Within DFT-HSE06, TiNi2 intermetallic (Fd-3m) (uniaxial strain ∥ [001]: +1.6%, transverse dimensions constant) is found to have a DOS within ~0.2 eV of EF of 0.551 states/eV per atom, a strain energy of 3.005 meV per atom and a tension-positive uniaxial stress of 4.814 GPa.